Q: What does DFT (PBEsol) give for neutral Ge_Se (site 1 of 4) in monoclinic GeKLaSe4 (P21, no. 4) (supercell size: 28 atoms)?
A: The total spin moment per cell is 2 μB and the largest single-site spin moment (m_max) is 0.501 μB.